DFT results

At the DFT-r2SCAN level, Hf2C in R-3m shows an average QTAIM atomic volume of Hf of 17.3 Å^3 and an average QTAIM atomic volume of C of 14.4 Å^3.

At the DFT-r2SCAN level, YAgW2O8 in P2/c shows an electron density-of-states effective mass of 3.6 mₑ, an effective density of states for electrons at room temperature of 1.7e+20 cm⁻³, a splitting between the lowest and second-lowest conduction bands of 0.05 eV, a mh* of 2.9 mₑ, a hole density-of-states effective mass of 3.4 mₑ and a 300 K effective density of valence-band states NV of 1.6e+20 cm⁻³.